Compound & Space group & Functional & Result \\
\hline
Cs$_2$Co$_3$RhF$_{12}$ & C2/m & HSE06 hybrid DFT & sizes of the largest moments within atomic spheres (Co) 3.19 μB \\
Cs$_2$Mn(SO$_4$)F$_3$ & P2$_1$/c & HSE06 hybrid DFT & sizes of the largest moments within atomic spheres (Mn) 3.27 μB \\
CsCaZnF6 & C2/m & HSE06 hybrid DFT & sizes of the largest moments within atomic spheres (Zn) 0.30 μB; sizes of the largest moments within atomic spheres (F) 0.22 μB \\
MgNiI4 & P2/m & HSE06 hybrid DFT & sizes of the largest moments within atomic spheres (Ni) 1.57 μB \\
KNi$_4$(PO$_4$)$_3$ & Pnnm & HSE06 hybrid DFT & sizes of the largest moments within atomic spheres (Ni) 1.72 μB \\
Ba2V2F11 & P32 & HSE06 hybrid DFT & sizes of the largest moments within atomic spheres (V) 1.47 μB \\
CoFeRhO$_4$ & P4$_1$22 & HSE06 hybrid DFT & sizes of the largest moments within atomic spheres (Fe) 4.04 μB; sizes of the largest moments within atomic spheres (Co) 2.48 μB; sizes of the largest moments within atomic spheres (O) 0.15 μB \\
Rb$_2$CoF$_4$ & I4/mmm & HSE06 hybrid DFT & sizes of the largest moments within atomic spheres (Co) 2.64 μB \\
LiCeHf2N4 & Cmcm & HSE06 hybrid DFT & sizes of the largest moments within atomic spheres (Ce) 0.91 μB \\
Ac$_2$FeCrO$_6$ & P4/mmm & HSE06 hybrid DFT & sizes of the largest moments within atomic spheres (Fe) 3.97 μB; sizes of the largest moments within atomic spheres (Cr) 2.39 μB \\
NaPb$_2$OsO$_6$ & P2$_1$/c & HSE06 hybrid DFT & sizes of the largest moments within atomic spheres (Os) 0.53 μB \\
trilayer nickelate La438 & - & HSE06 hybrid DFT & sizes of the largest moments within atomic spheres (Ni) 1.44 μB \\
Li3TiV2O6 & P-1 & HSE06 hybrid DFT & sizes of the largest moments within atomic spheres (V) 1.75 μB \\
K$_2$TaF$_6$ & P4$_2$/mnm & HSE06 hybrid DFT & sizes of the largest moments within atomic spheres (Ta) 0.42 μB \\
CaFeF5 & P21/c & HSE06 hybrid DFT & sizes of the largest moments within atomic spheres (Fe) 4.07 μB; sizes of the largest moments within atomic spheres (F) 0.12 μB \\
KSrFeCmO$_6$ & F-43m & HSE06 hybrid DFT & sizes of the largest moments within atomic spheres (Cm) 5.13 μB; sizes of the largest moments within atomic spheres (Fe) 3.70 μB; sizes of the largest moments within atomic spheres (O) 0.12 μB \\